## amorphous SiO2 with 4.1 OH per nm², band of the rock of CH3 bonded to N (mixed with the rock of CH3 bonded to C; rock of CH2 bonded to C and N; the lower in wavenumber of 2 such; 4 modes per cell) at the reacting site before the step (O)2Hf(NEtMe)2* + H2O → (O)2Hf(NEtMe)(OH)* + HNEtMe (earlier: Hf(NEtMe)4 binds at O-H and loses NEtMe as HNEtMe, then the grafted group loses NEtMe as HNEtMe to another O-H), 1.5 nm² cell
rev-vdW-DF2 results
remark: such values missed their lab check in r2SCAN+rVV10; one small patch, and a learned potential made the glass
intensity-weighted centroid of the harmonic frequencies: 1104 1/cm